First-principles data

Y3TaO7 [C2221] by r²SCAN => magnetization M 0.0 μB per atom
Ti4Ta2C5 [C2/m] by r²SCAN => magnetization M 0.0 μB per atom
Ta4FeGa [P4/mcc] by r²SCAN => magnetization M 0.0 μB per atom
L21 Cu2HfAl by r²SCAN => magnetization M 0.0 μB per atom
ScSe3 [Cmcm] by r²SCAN => magnetization M 0.0 μB per atom
MgTi4N5 [I4/m] by r²SCAN => magnetization M 0.0 μB per atom
TiGe [Pnma] by r²SCAN => magnetization M 0.0 μB per atom
tetragonal double perovskite barium yttrium tantalate by r²SCAN => magnetization M 0.0 μB per atom
CaCd2 [Imma] by r²SCAN => magnetization M 0.0 μB per atom
Hf4N3 [R3m] by r²SCAN => magnetization M 0.1 μB per atom
Ti6InSb [Pm-3] by PBEsol => magnetization M 0.0 μB per atom
VRh2 [Pnma] by r²SCAN => magnetization M 0.0 μB per atom
Ti2GaGe3 [C222] by r²SCAN => magnetization M 0.0 μB per atom